Calculated properties

According to optB88-vdW//rev-vdW-DF2, the reaction CHOH* → HCO* + H* on Hf/N-terminated HfN(100) (remark: not checked against measurements) has a reaction energy (each species adsorbed separately) of -1.47 eV. According to HSE06 ΔSCF, an N atom (bonded to 2 Si at 1.63 Å with an angle of 121°; 3.8 Å from the defect's centre; 3.4 Å into the amorphous Si3N4 from the interface) at a Si dangling bond (backed by three N) with B in place of the Si (charge -2; 6.6 Å into the amorphous Si3N4 from the interface) in a stack of Si3N4 with an overlayer of SiO2 (remark: atoms' shifts narrowly missed their lab check; one small model of the interface; its carriers may lie in a trap of the stack's own) has a core-level N 1s binding-energy shift (relative to the mean line inside the amorphous Si3N4 without the defect) of -3.25 eV. At the DFT-r2SCAN level, the 12 Zn atoms in gallium zinc oxide (amorphous, 5 Ga per 1 Zn) (undefected host, quenched structure no. 5) (remark: not checked against measurements; a learned potential made the glass) shows a mean initial-state Zn 1s binding-energy shift (of the 10 bonded to 4 O, relative to the mean of all) of -0.02 eV. At the r²SCAN on HSE06 geometries level, a Ge_C-S_C pair in diamond (carbon) (charge -1, spin 1/2, about Cs symmetry, nucleus: C with 4 C at 1.51 to 1.59 Å, 4.17 Å from the atom with the most spin, mean of 2 alike) shows a net spin on the atom (in its Voronoi cell) of 0.012 electrons. According to r²SCAN ΔSCF, an In_Ga-O_N pair in wurtzite gallium(III) nitride in P6_3mc (charge +1, atom: O with 3 Ga at 2.00 to 2.02 Å and 1 In at 2.17 Å, part of the defect) (remark: such values missed their lab check) has a core-level O 1s binding-energy shift (relative to O on N's site at charge +1) of -0.08 eV, an initial-state part of the O 1s shift (relative to O on N's site at charge +1) of -0.09 eV and a final-state (screening) part of the O 1s shift (relative to O on N's site at charge +1) of 0.01 eV. At the RPBE on r²SCAN geometries level, manganese diffusion by exchange with a vacancy in RuTi in Pm-3m (substituting for Ti, as a complex with a vacant Ti site) (remark: the same calculation in r2SCAN missed its lab check; may not be converged with the cell's size; an upper bound; a lower path may be missing) shows an activation energy of diffusion at a fixed vacancy concentration of 2.63 eV. At the PBEsol on HSE06 geometries level, a Sr_Hf-Y_Hf pair in o-hafnia in Pca2_1 (charge 0, spin 1/2, about C1 symmetry, nucleus: O with 2 Hf at 2.06 Å, 1 Y at 2.25 Å and 1 Sr at 2.86 Å, 2.61 Å from the atom with the most spin) (remark: a lower, rearranged state exists; the electron may be partly the host's own) shows an isotropic ¹⁷O hyperfine coupling a of -9.86 MHz, an axial ¹⁷O hyperfine coupling b (A∥ = a + 2b) of -13.6 MHz, a quadrupole coupling eQVzz/h of ¹⁷O of 1.12 MHz and a net spin on the atom (in its Voronoi cell) of 0.087 electrons. According to ωB97X-D3(BJ), gaseous Sc(NEtMe)2(OH) (name: bis(ethylmethylamido)(hydroxo)scandium) has a shortest Sc-N distance (center to ligand) of 1.991 Å, a longest Sc-N distance (center to ligand) of 2.007 Å, a Sc-O distance of 1.894 Å, a N-Sc-N angle of 118 degrees, a smallest N-Sc-O angle of 116 degrees and a largest N-Sc-O angle of 126 degrees. At the RPBE level, diffusion of the pair of substitutional Mn and a vacancy on Si sites along the (131) twin boundary in C54 TiSi2 (taking a as the shortest and c as the longest cell axis) (remark: not checked against measurements) shows a segregation energy from the same defect in bulk TiSi2 (negative if bound) of -1.63 eV. According to DFT-PBEsol, anti-site disordering in cobalt disilicide (CoSi2) in Fm-3m (long-range order parameter S = 0.50 (S = 1 fully ordered, S = 0 fully random), ferromagnetic starting moments) (remark: the lattice partly rebuilt itself on relaxing; a cell changed shape, which a film might not allow; not fully relaxed) has a rough share of the projected density of states at the Fermi level (on Co) of 82 % and a rough share of the projected density of states at the Fermi level (on Si) of 18 %. At the DFT-PBEsol level, a single Cl adatom on Ta(100) (remark: the same calculation in r2SCAN+rVV10 missed its lab check on barriers) shows a hopping diffusion barrier in the easiest direction of 0.248 eV. At the DFT-PBEsol level, B substituting for Si at the tetragonal MoSi2(110)/N-terminated WC-type TaN(0001) coincidence interface (one impurity atom per 0.71 nm², near-coincidence match of 4:9 surface cells, in-plane rotation 0.1°, misfit accommodated by straining TaN 2.8% and 2.5%) (remark: the same calculation in r2SCAN missed its lab check; an idealized interface, with no sites tried inside the TaN; the fracture surfaces are metastable) shows a Rice-Wang change in the work of separation per solute atom (negative if embrittling) (solute on the TaN fracture surface) of -0.37 eV.